Computed values

According to DFT-r2SCAN, Zr3Ni4Si2 (P-62m) has an electrons per atom (filled shells, Zr 4d) of 3.2, a band centre from the Fermi level (filled shells, Zr 4d) of -2.53 eV, an electrons per atom (filled shells, Ni 3d) of 8.8, a band centre from the Fermi level (filled shells, Ni 3d) of -2.11 eV, an electrons per atom (filled shells, Si 3p) of 3.1 and a band centre from the Fermi level (filled shells, Si 3p) of -3.17 eV.

At the DFT-r2SCAN level, Ag2GaBO4 (I-4) shows an electrons per atom (filled shells, B 2p) of 1.0, a band centre from the valence band top (filled shells, B 2p) of -5.96 eV, an electrons per atom (filled shells, O 2p) of 5.0 and a band centre from the valence band top (filled shells, O 2p) of -3.67 eV.

According to r2SCAN+rVV10, C7H4Cl2N4 (P2_1/c) has an electrons per atom (filled shells, C 2p) of 2.6, a band centre from the valence band top (filled shells, C 2p) of -5.03 eV, an electrons per atom (filled shells, H 1s) of 0.7, a band centre from the valence band top (filled shells, H 1s) of -6.19 eV, an electrons per atom (filled shells, N 2p) of 3.1 and a band centre from the valence band top (filled shells, N 2p) of -4.59 eV.

According to r2SCAN+rVV10, Na2BaH4 (Cmcm) has an electrons per atom (filled shells, Ba 5p) of 6.0, a band centre from the valence band top (filled shells, Ba 5p) of -11.64 eV, an electrons per atom (filled shells, H 1s) of 1.6 and a band centre from the valence band top (filled shells, H 1s) of -0.83 eV.

According to DFT-r2SCAN, MgHfPt (P4/nmm) has an electrons per atom (filled shells, Hf 5d) of 3.0, a band centre from the Fermi level (filled shells, Hf 5d) of -2.82 eV, an electrons per atom (filled shells, Pt 5d) of 9.0 and a band centre from the Fermi level (filled shells, Pt 5d) of -4.23 eV.

According to DFT-r2SCAN, Mn6C2N (P-31m) has an electrons per atom (filled shells, Mn 3d) of 5.6, a band centre from the Fermi level (filled shells, Mn 3d) of -2.46 eV, an electrons per atom (filled shells, C 2p) of 3.4, a band centre from the Fermi level (filled shells, C 2p) of -5.14 eV, an electrons per atom (filled shells, N 2p) of 4.2 and a band centre from the Fermi level (filled shells, N 2p) of -6.42 eV.

According to DFT-r2SCAN, SrMgTiPt2 (I-4m2) has an electrons per atom (filled shells, Ti 3d) of 2.9, a band centre from the Fermi level (filled shells, Ti 3d) of -2.18 eV, an electrons per atom (filled shells, Pt 5d) of 9.2 and a band centre from the Fermi level (filled shells, Pt 5d) of -3.79 eV.

At the r2SCAN+U level, MgMo2O2(PO4)2 (P-1) shows an electrons per atom (filled shells, Mo 4d) of 3.7, a band centre from the valence band top (filled shells, Mo 4d) of -3.63 eV, an electrons per atom (filled shells, P 3p) of 1.0, a band centre from the valence band top (filled shells, P 3p) of -6.45 eV, an electrons per atom (filled shells, O 2p) of 5.0 and a band centre from the valence band top (filled shells, O 2p) of -4.07 eV.

At the DFT-r2SCAN level, Nd3Co3Ga (Cmcm) shows an electrons per atom (filled shells, Ga 4p) of 2.5 and a band centre from the Fermi level (filled shells, Ga 4p) of -2.41 eV.

According to DFT-r2SCAN, YSc3(BO3)4 (P-1) has an electrons per atom (filled shells, Y 4d) of 1.1, a band centre from the valence band top (filled shells, Y 4d) of -3.13 eV, an electrons per atom (filled shells, Sc 3d) of 1.1, a band centre from the valence band top (filled shells, Sc 3d) of -2.94 eV, an electrons per atom (filled shells, B 2p) of 1.0 and a band centre from the valence band top (filled shells, B 2p) of -4.31 eV.

According to r2SCAN+rVV10, Sr4PtI4 (C2/m) has an electrons per atom (filled shells, Pt 5d) of 9.6, a band centre from the Fermi level (filled shells, Pt 5d) of -3.03 eV, an electrons per atom (filled shells, I 5p) of 5.7 and a band centre from the Fermi level (filled shells, I 5p) of -4.84 eV.

At the DFT-r2SCAN level, MgRuCuGa (F-43m) shows an electrons per atom (filled shells, Ru 4d) of 7.9, a band centre from the Fermi level (filled shells, Ru 4d) of -2.07 eV, an electrons per atom (filled shells, Cu 3d) of 9.7, a band centre from the Fermi level (filled shells, Cu 3d) of -3.67 eV, an electrons per atom (filled shells, Ga 4s) of 1.2 and a band centre from the Fermi level (filled shells, Ga 4s) of -7.55 eV.